{"compound": "amorphous InGaO_x (In/Ga = 1/5)", "system": "In atom (bonded to 6 O; 3.86 Å from the defect) at interstitial H (charge -1; as a hydroxyl; nearest metals Ga at 2.5 Å, Ga at 2.5 Å, Ga at 2.7 Å, Ga at 3.0 Å and Ga at 3.1 Å)", "method": "r2SCAN", "remark": "not checked against measurements; a learned potential made the glass; metals trap two of the electrons, and in HSE06 such forms are almost never as stable as charge +1; includes a lasting rearrangement of the glass; without the cell's charged background, about 0.2 eV higher per unit of positive charge; with the core hole its sign may differ", "initial-state In 1s binding-energy shift (relative to its element's mean in the defect-free film) [eV]": 0.10, "initial-state In 1s binding-energy shift (relative to the same atom without the defect) [eV]": 0.20}
{"compound": "bare bixbyite Y2O3(111)", "system": "reaction Y* + MoF6(g) → [1 Mo in Y's place, with 3 F adsorbed]* + YF3(g) at a top Y atom (originally bonded to 5 O), 1.94 nm² cell", "method": "r2SCAN+rVV10", "remark": "not checked against measurements", "reaction energy of the conversion [eV]": -5.35}
{"compound": "amorphous InGaZnO4 with a low mass density of 5.24 g cm⁻³", "system": "O atom (bonded to 1 In and 2 Ga; 2.66 Å from the defect) at an O vacancy holding one H (charge -1; as H on metal; the missing O was bonded to 2 Ga and 1 Zn; nearest metals Ga at 2.0 Å, Ga at 2.2 Å, In at 2.6 Å, Zn at 2.6 Å and Ga at 3.3 Å)", "method": "HSE06 on r2SCAN geometries", "remark": "such values missed their lab check; a learned potential made the glass; it may ionize in a larger cell; metals trap two of the electrons, and in HSE06 such forms are almost never as stable as charge +1", "quadrupole coupling C_Q of ¹⁷O [MHz]": 5.46}
{"compound": "NiSi (nickel monosilicide)", "space_group": "Pnma", "system": "substrate-free layer, 1.28 nm thick, parallel to the (100) plane, 20 atomic planes, both surfaces ending in Si 0.87 Å above the adjacent Ni plane as cut", "method": "r2SCAN", "relaxed interlayer spacing (layers 1 and 2 from the top) [Å]": 0.801, "relaxed interlayer spacing (layers 2 and 3 from the top) [Å]": 0.075, "relaxed interlayer spacing (layers 3 and 4 from the top) [Å]": 0.772}
{"compound": "monoclinic (P21/c) Hf0.5Zr0.5O2 with In on 6.25% of the cation sites and Ta on 6.25% of the cation sites", "system": "stress-free, one quasi-random Hf14Zr14In2Ta2O64 cell", "method": "HSE06", "remark": "not checked against measurements", "shortest edge of the pseudocubic cell [Å]": 5.134, "middle edge of the pseudocubic cell [Å]": 5.177, "longest edge of the pseudocubic cell [Å]": 5.313}
{"compound": "gas-phase reaction Al(iPr-amd)Cl2 → AlHCl2 + CH3CH(CH3)NC(CH3)NC(CH3)CH3", "system": "iPr-amd: N,N'-diisopropylacetamidinate", "method": "ωB97M-V//PBE0-D3(BJ)", "remark": "this method missed its lab check on main-group barriers; the saddle lies below the separated products; a bond opens before this saddle, over an unknown barrier", "activation enthalpy at 298 K (one step) [kJ/mol]": 186.4}
{"compound": "homogeneous gas reaction RuOF4 + NH3 → Ru(NH2)(OH)F4 (addition route)", "method": "r2SCAN-D4//ωB97X-D3(BJ)", "remark": "not checked against measurements; spin-contaminated", "activation enthalpy at 298 K (from separated reactants, triplet path) [kJ/mol]": 67.6}
{"compound": "surface reaction CH2CN_ads → CH2_ads + CN_ads on NiSi2(111), Si termination", "method": "harmonic transition-state theory on RPBE//rev-vdW-DF2", "log10 of the forward rate constant in s⁻¹ (200 °C)": -6.6, "log10 of the forward rate constant in s⁻¹ (300 °C)": -3.3, "log10 of the forward rate constant in s⁻¹ (400 °C)": -0.9, "log10 of the backward rate constant in s⁻¹ (300 °C, per site at unit coverages)": 0.5}
{"compound": "gaseous BF⁺", "system": "doublet, cation of: boron monofluoride", "method": "ωB97X-D3(BJ)", "Hirshfeld charge on the B atom [e]": 0.92, "Hirshfeld charge on the F atom [e]": 0.08, "Hirshfeld spin population on the B atom": 0.97, "Hirshfeld spin population on the F atom": 0.03}
{"compound": "O in place of one Cu atom 1.0 Å below the Al-terminated θ-CuAl2(001) surface", "system": "O relaxes off the site", "method": "rev-vdW-DF2", "remark": "this method missed its lab check on pure metals; reference state: metastable, as the impurity lies lower away from the site", "segregation energy (from the like site 3.5 Å deep, negative if this site is favored) [eV]": -1.24}
{"compound": "aqueous cleavage of the B-O bond of B(OH)2-OSi(OH)3 (a cluster model of borosilicate glass) by water (helped by F⁻)", "system": "associative attack at 1 molar etchant, with 3 more water molecules included explicitly", "method": "ωB97M-V/SMD//B3LYP-D4", "remark": "this method missed its lab check", "gas-phase electronic part of the Gibbs energy barrier at 25 °C [kJ/mol]": -97.5, "continuum solvation part of the Gibbs energy barrier at 25 °C [kJ/mol]": 62.5, "zero-point part of the Gibbs energy barrier at 25 °C [kJ/mol]": 10.3, "thermal enthalpy part of the Gibbs energy barrier at 25 °C [kJ/mol]": -8.4, "entropic (-TΔS) part of the Gibbs energy barrier at 25 °C [kJ/mol]": 74.3}
{"compound": "aqueous cleavage of the Si-O bond of Si(CH3)-O at a corner of the cage Si4O6, whose other corners bear H (a cluster model of a low-k organosilicate) by F⁻", "system": "associative attack at 1 molar etchant, with 3 more water molecules included explicitly", "method": "LC-ωPBE-D3(BJ)/SMD//B3LYP-D4", "remark": "this method missed its lab check", "Gibbs energy of the reactant complex relative to the separated reactants (25 °C) [kJ/mol]": 42.2, "Gibbs energy of the first transition state relative to the separated reactants (Si-F forms, 25 °C) [kJ/mol]": 48.5, "Gibbs energy of the intermediate relative to the separated reactants (adduct, 25 °C) [kJ/mol]": 31.6, "Gibbs energy of the second transition state relative to the separated reactants (Si-O breaks, 25 °C) [kJ/mol]": 45.2, "Gibbs energy of the product complex relative to the separated reactants (25 °C) [kJ/mol]": -17.4}
{"compound": "rock-salt scandium arsenide", "space_group": "Fm-3m", "system": "r²SCAN geometry", "method": "r2SCAN", "ballistic conductance per area (across the (001) plane) [×10¹⁵ S/m²]": 0.140, "ballistic conductance per area (across the (110) plane) [×10¹⁵ S/m²]": 0.143, "ballistic conductance per area (across the (111) plane) [×10¹⁵ S/m²]": 0.145}
{"compound": "clean α-Al2O3(0001) surface", "system": "C atom (bonded to 3 H and C) of intact adsorbed acetic acid, coverage 0.73 × 10¹⁴ cm⁻²", "method": "r2SCAN+rVV10", "remark": "at best metastable, as a reacted form is lower", "shortest bond length C-H [Å]": 1.09, "longest bond length C-H [Å]": 1.10, "bond length C-C [Å]": 1.47, "height above the adsorbate-free surface's top heavy atom [Å]": 2.6}
{"compound": "uncovered (111) face of CoSi2 with a terminal silicon–cobalt–silicon trilayer", "system": "Si atom (in SiH3; bonded to 3 H, and to Co of the surface) of reacted SiH4 (split into SiH3 (on Co) and H (on Co and Si)), coverage 0.91 × 10¹⁴ cm⁻²", "method": "PBEsol ΔSCF on r2SCAN+rVV10 geometries", "remark": "not checked against measurements; other products may be lower", "core-level Si 2p3/2 binding-energy shift (relative to Si bonded to 4 H in gaseous SiH4, after adding the adsorbate-free surface's work function) [eV]": -2.65}
{"compound": "perovskite SrTiO3 with 1 Ba for Sr in 4 formula units", "system": "(001) film at -3% biaxial strain, space group Cmm2, pseudocubic axes a ≤ b, single domain at 0 K and fixed strain", "method": "PBEsol", "remark": "the same calculation in r2SCAN+rVV10 missed its lab check; for one orientation of the dopants; the cell is polar, so this may be a frozen ferroelectric's response; omits the quantum motion that keeps real SrTiO3 non-polar", "permittivity between fields of ±1 MV/cm (normal to the film)": 36.3, "polarization induced by 1 MV/cm (normal to the film, in the stiffer sense) [μC/cm²]": 3.08, "energy density stored at 1 MV/cm (normal to the film, in the stiffer sense) [J/cm³]": 1.54}